Computed values

Compound & Space group & System & Theory & Remark & Principal ¹⁴N hyperfine value (smallest in size) [MHz] & Principal ¹⁴N hyperfine value (middle in size) [MHz] & Principal ¹⁴N hyperfine value (largest in size) [MHz] & Core-polarization part of the isotropic ¹⁴N hyperfine coupling [MHz] \\
\hline
wurtzite aluminium nitride & P6$_3$mc & substitutional Hf impurity at the Al site, charge 0, spin 1/2, about Cs symmetry, nucleus: N with 3 Al at 1.87 to 1.90 Å and 1 Hf at 2.10 Å, 2.1 Å from the atom with the most spin & HSE06 & rough, as it's sensitive to the k-mesh & 3.09 & 3.32 & 7.18 & -0.69 \\